{"compound": "Zn2Ni9O13", "space_group": "C2/m", "method": "r2SCAN+U", "nearest neighbours (Ni–O) [Å]": 1.86, "nearest neighbours (Zn–O) [Å]": 2.01}
{"compound": "triclinic C9H12ClN", "space_group": "P-1, no. 2", "method": "r2SCAN+rVV10", "nearest neighbours (C–H) [Å]": 1.08, "nearest neighbours (C–N) [Å]": 1.35, "nearest neighbours (H–Cl) [Å]": 2.39}
{"compound": "tetragonal K2PtBr4", "space_group": "P4/mmm, no. 123", "method": "r2SCAN+rVV10", "nearest neighbours (Pt–Br) [Å]": 2.45, "nearest neighbours (K–Br) [Å]": 3.35}
{"compound": "CsHg2(NO3)2", "space_group": "P-1", "method": "r2SCAN", "nearest neighbours (N–O) [Å]": 1.24, "nearest neighbours (Hg–O) [Å]": 2.60, "nearest neighbours (Cs–O) [Å]": 3.09}
{"compound": "orthorhombic Pd3Ag2Au3", "space_group": "Immm, no. 71", "method": "r2SCAN", "nearest neighbours (Pd–Au) [Å]": 2.83, "nearest neighbours (Ag–Ag) [Å]": 2.84}
{"compound": "SrPd6Ga4", "space_group": "P-6m2", "method": "r2SCAN", "nearest neighbours (Pd–Ga) [Å]": 2.52, "nearest neighbours (Sr–Pd) [Å]": 3.23}
{"compound": "Ba2PbUO6", "space_group": "Fm-3m", "method": "r2SCAN", "nearest neighbours (U–O) [Å]": 2.07, "nearest neighbours (Pb–O) [Å]": 2.41, "nearest neighbours (Ba–O) [Å]": 3.17}
{"compound": "tetragonal Sr2PdZn4Ge3", "space_group": "P-4m2, no. 115", "method": "r2SCAN", "nearest neighbours (Zn–Ge) [Å]": 2.51, "nearest neighbours (Pd–Zn) [Å]": 2.55, "nearest neighbours (Sr–Ge) [Å]": 3.30}
{"compound": "HfTi2Fe9", "space_group": "R-3m", "method": "r2SCAN", "nearest neighbours (Fe–Fe) [Å]": 2.39, "nearest neighbours (Ti–Fe) [Å]": 2.80, "nearest neighbours (Hf–Fe) [Å]": 2.81}
{"compound": "Ba2Ca2Sb2O", "space_group": "I4/mmm", "method": "r2SCAN+rVV10", "nearest neighbours (Ca–O) [Å]": 2.44, "nearest neighbours (Ba–O) [Å]": 2.91, "nearest neighbours (Ca–Sb) [Å]": 3.31}
{"compound": "rhombohedral BaRhZnGa", "space_group": "R3m, no. 160", "method": "r2SCAN", "nearest neighbours (Rh–Ga) [Å]": 2.53, "nearest neighbours (Rh–Zn) [Å]": 2.62, "nearest neighbours (Ba–Zn) [Å]": 3.21}
{"compound": "Ba2VO3F", "space_group": "Pmmn", "method": "r2SCAN+U", "nearest neighbours (V–O) [Å]": 1.88, "nearest neighbours (V–F) [Å]": 2.51, "nearest neighbours (Ba–O) [Å]": 2.64}
{"compound": "tetragonal La2Ni4GaP3", "space_group": "P-4m2, no. 115", "method": "r2SCAN", "nearest neighbours (Ni–P) [Å]": 2.35, "nearest neighbours (Ni–Ga) [Å]": 2.36, "nearest neighbours (La–P) [Å]": 3.08}
{"compound": "Ac2MgSnO6", "space_group": "P21/c", "method": "r2SCAN", "nearest neighbours (Sn–O) [Å]": 2.06, "nearest neighbours (Mg–O) [Å]": 2.08, "nearest neighbours (Ac–O) [Å]": 2.52}
{"compound": "orthorhombic Na4Au2BiP", "space_group": "Amm2, no. 38", "method": "r2SCAN", "nearest neighbours (Au–P) [Å]": 2.39, "nearest neighbours (Au–Bi) [Å]": 2.78, "nearest neighbours (Na–P) [Å]": 3.04, "nearest neighbours (Na–Bi) [Å]": 3.10}
{"compound": "triclinic Pd4Ag2Au5", "space_group": "P-1, no. 2", "method": "r2SCAN", "nearest neighbours (Ag–Au) [Å]": 2.83, "nearest neighbours (Pd–Au) [Å]": 2.83}
{"compound": "trigonal Li2CrO2F", "space_group": "P-3m1, no. 164", "method": "r2SCAN+U", "nearest neighbours (Cr–O) [Å]": 1.99, "nearest neighbours (Li–F) [Å]": 2.02}
{"compound": "LiZrRuSb", "space_group": "F-43m", "method": "r2SCAN", "nearest neighbours (Li–Sb) [Å]": 2.78, "nearest neighbours (Li–Zr) [Å]": 2.78, "nearest neighbours (Zr–Ru) [Å]": 2.78}
{"compound": "triclinic Y2Ag2USe6", "space_group": "P-1, no. 2", "method": "r2SCAN+rVV10", "nearest neighbours (Ag–Se) [Å]": 2.63, "nearest neighbours (U–Se) [Å]": 2.84, "nearest neighbours (Y–Se) [Å]": 2.84}
{"compound": "monoclinic Mg5Sn6", "space_group": "C2/m, no. 12", "method": "r2SCAN", "nearest neighbours (Mg–Sn) [Å]": 2.99}
{"compound": "KUO2(NO3)3", "space_group": "C2/c", "method": "r2SCAN", "nearest neighbours (N–O) [Å]": 1.21, "nearest neighbours (U–O) [Å]": 1.77, "nearest neighbours (K–O) [Å]": 2.79}
{"compound": "monoclinic Yb2O2(SO4)", "space_group": "C2/c, no. 15", "method": "r2SCAN", "nearest neighbours (S–O) [Å]": 1.47, "nearest neighbours (Yb–O) [Å]": 2.21}
{"compound": "La2RhPtZn4", "space_group": "Amm2", "method": "r2SCAN", "nearest neighbours (Rh–Zn) [Å]": 2.61, "nearest neighbours (Pt–Zn) [Å]": 2.66, "nearest neighbours (La–Rh) [Å]": 2.68, "nearest neighbours (La–Pt) [Å]": 2.81}
{"compound": "monoclinic NH4NiGa2(PO4)3·2H2O", "space_group": "C2/c, no. 15", "method": "r2SCAN+U", "nearest neighbours (H–O) [Å]": 0.98, "nearest neighbours (N–H) [Å]": 1.02, "nearest neighbours (P–O) [Å]": 1.52, "nearest neighbours (Ga–O) [Å]": 1.84, "nearest neighbours (Ni–O) [Å]": 2.02}
{"compound": "rhombohedral HfTa2Nb2", "space_group": "R-3m, no. 166", "method": "r2SCAN", "nearest neighbours (Nb–Nb) [Å]": 2.68, "nearest neighbours (Ta–Nb) [Å]": 2.85, "nearest neighbours (Hf–Nb) [Å]": 2.94}
{"compound": "CePdSb", "space_group": "P63/mmc", "method": "r2SCAN", "nearest neighbours (Pd–Sb) [Å]": 2.66, "nearest neighbours (Ce–Pd) [Å]": 3.35}
{"compound": "orthorhombic Rb2TeOF4", "space_group": "Cmcm, no. 63", "method": "r2SCAN", "nearest neighbours (Te–O) [Å]": 1.79, "nearest neighbours (Te–F) [Å]": 2.08, "nearest neighbours (Rb–F) [Å]": 2.74}
{"compound": "rhombohedral Ra3SrZn2W2O12", "space_group": "R3m, no. 160", "method": "r2SCAN", "nearest neighbours (W–O) [Å]": 1.92, "nearest neighbours (Zn–O) [Å]": 2.14, "nearest neighbours (Sr–O) [Å]": 2.83, "nearest neighbours (Ra–O) [Å]": 2.87}
{"compound": "triclinic CaBi15Ti12O48", "space_group": "P1, no. 1", "method": "r2SCAN", "nearest neighbours (Ti–O) [Å]": 1.74, "nearest neighbours (Bi–O) [Å]": 2.19, "nearest neighbours (Ca–O) [Å]": 2.36}
{"compound": "monoclinic MoS2Cl3", "space_group": "P21/c, no. 14", "method": "r2SCAN+U+rVV10", "nearest neighbours (S–S) [Å]": 1.99, "nearest neighbours (Mo–Cl) [Å]": 2.38}
{"compound": "Ca2Rh4InSn3", "space_group": "P-4m2", "method": "r2SCAN", "nearest neighbours (Rh–Sn) [Å]": 2.57, "nearest neighbours (Rh–In) [Å]": 2.66, "nearest neighbours (Ca–Sn) [Å]": 3.37}
{"compound": "monoclinic K3Pr2ErTe6", "space_group": "C2/m, no. 12", "method": "r2SCAN+rVV10", "nearest neighbours (Er–Te) [Å]": 3.08, "nearest neighbours (Pr–Te) [Å]": 3.20, "nearest neighbours (K–Te) [Å]": 3.46}